Calculated properties

| Formula | Symmetry | Case | Method | Remark | Result |
|---|---|---|---|---|---|
| MgSO4·H2O | C2/c | missing O atom, crystallographic site 4e, x/a = 0, y/b = 0.88, z/c = 0.25 | DD-RSH-CAM | further charges may be stable | transition level above valence band (+2/0) 4.46 eV; transition level below conduction band (+2/0) 6.34 eV |
| monoclinic zirconia | - | Cl atom occupying an O lattice site | DFT-HSE06 | the host may rearrange around Cl_O(+3) | transition level above valence band (+3/+1) 0.55 eV; transition level below conduction band (+3/+1) 4.65 eV |